DFT results

We ran r2SCAN+rVV10 on a full inhibitor layer of butanethiol (bound by BuSH → C4H9S* + ½ H2) on bare Ta(110) (1.23 nm² cell, 5.7 molecules per nm²) and found that its mean S–Ta bond distance between adsorbate and surface is 2.56 Å, its mean qB of the largest adsorbed fragment of each molecule is -0.81 e and its dipole moment change per cell with respect to the uninhibited surface (positive end outward = positive) is 1.93 e Å. We ran transition-state theory on rev-vdW-DF2//r2SCAN+rVV10 on the reaction TiCl4 → TiCl4* (between the inhibitors) at a full inhibitor layer of bis(dimethylamino)dimethylsilane (bound by SiMe2(NMe2)2 → SiC6H17N2* + ½ H2; 1.9 per nm²) on bare Ru(0001) (1.57 nm² cell, gas at 10 Pa) (remark: not checked against measurements; from a constrained structure, not a true saddle; other bonds change too; the inhibitors move aside, over an unknown barrier; the top may be a constrained point on the way into the layer; with estimated vibrations) and found that its log10 of the reverse rate constant in s⁻¹ at 250 °C is -1.6.